Crystal	Symmetry	Case	Theory	Result	experiment
Zr2ReTc3	P63/mmc	-	isotropic Eliashberg theory in r2SCAN	Tc (isotropic Migdal–Eliashberg) 11.4 K	-
CrFLi2O2	#164	-	r2SCAN+U	atomic volume 8.5 Å^3/atom	-
LaAu2Si2	I4/mmm	element: Au	PBEsol, harmonic	PBEsol rms displacement of Au along one axis at 298 K 0.097 Å	-
PbSb2O6-type MnO6Sb2	-	-	r2SCAN+U	E_f -1.76 eV per atom	-
NaPb2	#191	-	r2SCAN meta-GGA	magnetization M 0.00 Bohr magnetons per atom	-
Br4HgTl2	#123	-	r2SCAN meta-GGA	ion-clamped dielectric constant 5.58	-
As12Sn3Sr14	#146	-	r2SCAN+rVV10	atomic volume 29.3 Å^3/atom	-
Sr3SnSeS3	R3m	-	a calculation of effective masses (r2SCAN on HSE06's structure, without spin-orbit coupling)	hole effective mass in the lightest direction 0.22 m_0; hole effective mass in the heaviest direction 0.27 m_0; vertical energy spacing from the valence band edge to the next band below 2.55 eV; minimum energy separation to the next conduction band for states near the CBM 0.00 eV; minimum splitting between the top two valence bands near the VBM 2.43 eV; splitting between the spin-up and spin-down conduction band minima 0.00 eV	-
Ba2O6TeZn	#225	-	HSE06 hybrid DFT	theoretical direct gap Eg^dir 2.75 eV; crystallographic density Dx 6.93 g/cc	-
NaSrBiI2	P4/nmm	-	r2SCAN+rVV10	crystallographic density Dx 5.28 g/cc; energy above the convex hull of competing phases 125 meV atom⁻¹; cohesive energy 2.98 eV per atom; N(EF) 0.15 per eV per atom	-
Na6H(CN2)2F	#164	-	HSE06 hybrid DFT	theoretical energy band gap 4.57 eV	-
Na2Nb2S3Te	#156	temperature: 300	Boltzmann equation in PET-MAD, on a structure that the potential relaxed and DFT didn't	off-diagonal fraction κOD/κL at 300 K (phonon Boltzmann transport, MLFF) 1 %; four-phonon scattering fraction for heat-carrying phonons at 300 K (BTE, MLIP) 7 %; phonon MFP at 50% of cumulative κL at 300 K from the Boltzmann transport equation with an MLIP 30.0 nm	-
As3ClGa4S	#31	temperature: 300, bands: hse06, carriers: electrons, doping: 19	AMSET (r2SCAN's bands fitted to HSE06's, with spin-orbit coupling)	S (AMSET, ne = 10¹⁹ cm⁻³, T = 300 K) -112 uV/K	-
Rb2Ga12Se13	P-6	-	HSE06 hybrid DFT	theoretical direct gap Eg^dir 2.63 eV	-
Li3BN2	P42/mnm	-	r2SCAN+rVV10	crystallographic density Dx 1.80 g/cc; energy above the convex hull of competing phases -201 meV atom⁻¹; cohesive energy 4.44 eV per atom	Li3BN2 (α, tetragonal, P42212): density 1.75 g/cm³ (experimental density)
BaNi2P2	#139	element: Ni	r2SCAN, with a core hole	average Ni 2p3/2 core-electron binding energy (CEBE) in the core-hole approach 852.84 eV; ΔEB of Ni 2p3/2 (max − min over sites) 0.00 eV	-